DFT results

r²SCAN predicts that the (10-10) La3CoGa3Sn2 surface (P-62m) (12.8 Å thick layer) has a work function of 3.04 eV.